{"formula": "BaSrLa2Se4", "sg": "P2/m", "xc": "r2SCAN+rVV10", "wavelength (dip in reflectance) [nm]": 510, "reflectance (dip in reflectance) [%]": 7}
{"formula": "Ba5Bi3F", "sg": "I4/mcm, no. 140", "xc": "r2SCAN+rVV10", "formation energy [eV per atom]": -1.72}
{"formula": "Ni3Rh2B2", "sg": "C2/m, no. 12", "xc": "r²SCAN", "remark": "metallic, and in good metals electrons carry most of the heat", "bulk over shear modulus": 3.13, "longitudinal sound speed [km/s]": 6.14, "transverse sound speed [km/s]": 2.90, "mean sound speed [km/s]": 3.27, "Debye temperature [K]": 451, "minimum lattice thermal conductivity [W/(m K)]": 1.4}
{"formula": "C16H14FeN5O3S", "sg": "P-1", "xc": "r2SCAN+rVV10", "electrons per atom (filled shells, Fe 3d)": 6.3, "band centre from the valence band top (filled shells, Fe 3d) [eV]": -2.12, "electrons per atom (filled shells, C 2p)": 2.8, "band centre from the valence band top (filled shells, C 2p) [eV]": -5.10, "electrons per atom (filled shells, O 2p)": 4.2, "band centre from the valence band top (filled shells, O 2p) [eV]": -5.14}
{"formula": "KNa2Sn2Cl7", "sg": "Imm2, no. 44", "xc": "r2SCAN+rVV10", "band centre from the valence band top (filled shells, Cl 3p) [eV]": -3.41}
{"formula": "AgPd(IO3)3", "sg": "P-1", "xc": "r²SCAN", "bulk over shear modulus": 2.83, "longitudinal sound speed [km/s]": 2.68, "transverse sound speed [km/s]": 1.31, "mean sound speed [km/s]": 1.47, "Debye temperature [K]": 175, "minimum lattice thermal conductivity [W/(m K)]": 0.47}
{"formula": "BaCu3Ti4O12", "sg": "Im-3, no. 204", "xc": "r2SCAN+U", "field gradient Vzz (Ba) [×10²¹ V/m²]": 0.00, "field gradient Vzz (Cu) [×10²¹ V/m²]": -13.2, "field gradient's asymmetry (Cu)": 0.02, "quadrupole coupling size (Cu) [MHz]": 70.3, "highest NQR line (Cu) [MHz]": 35.1, "field gradient Vzz (Ti) [×10²¹ V/m²]": 0.62}
{"formula": "Hf2Ni3AgAl2", "sg": "P3m1, no. 156", "xc": "r²SCAN", "mean Bader basin volume (Hf) [Å³]": 13.9, "mean Bader basin volume (Ni) [Å³]": 18.4, "mean Bader basin volume (Ag) [Å³]": 21.6, "mean Bader basin volume (Al) [Å³]": 8.4}
{"formula": "CaMg6Zn6", "sg": "Immm, no. 71", "xc": "r²SCAN", "resistivity times mean free path along worst axis [×10⁻¹⁶ Ω m²]": 15.1}
{"formula": "Rb3Cu2Cl7", "sg": "Ccce, no. 68", "xc": "r2SCAN+U+rVV10", "Neel temperature [K]": 46, "mean field temperature [K]": 308, "Curie Weiss temperature [K]": -276, "magnon bandwidth [meV]": 127, "fastest magnon speed [km/s]": 39}
{"formula": "Ti3GeN", "sg": "Cmcm, no. 63", "xc": "r²SCAN", "formation energy [eV per atom]": -1.26}
{"formula": "SbPO4", "sg": "P21/m", "xc": "r2SCAN+rVV10", "mean Bader charge (Sb) [e]": 2.16, "mean Bader charge (P) [e]": 3.88, "mean Bader charge (O) [e]": -1.51}
{"formula": "Li4NdHo3Se8", "sg": "R-3m", "xc": "r²SCAN", "electron density of states mass [m_e]": 0.92, "effective density of conduction states at 300 K [per cm³]": 2.2e+19, "distance to the next conduction band [eV]": 0.00, "hole mass [m_e]": 0.77, "hole density of states mass [m_e]": 2.1, "effective density of valence states at 300 K [per cm³]": 7.6e+19}
{"formula": "BaSrAg4", "sg": "Immm, no. 71", "xc": "r²SCAN", "states at the Fermi level per eV per atom of its element (Ba 5d)": 0.55, "states at the Fermi level per eV per atom of its element (Sr 4d)": 0.35, "states at the Fermi level per eV per atom of its element (Ag 4d)": 0.022}
{"formula": "Na2BaNpF8", "sg": "I-4m2", "xc": "r2SCAN+U", "electrons per atom (filled shells, F 2p)": 5.6, "band centre from the valence band top (filled shells, F 2p) [eV]": -3.09}
{"formula": "Fe2Sb", "sg": "I4/mmm, no. 139", "xc": "r²SCAN", "plasma frequency [eV]": 3.41, "rms Fermi velocity [×10⁵ m/s]": 4.22, "resistivity times mean free path [×10⁻¹⁶ Ω m²]": 19.9, "lowest plasma frequency [eV]": 2.24, "highest plasma frequency [eV]": 3.86, "resistivity times mean free path along best axis [×10⁻¹⁶ Ω m²]": 15.9}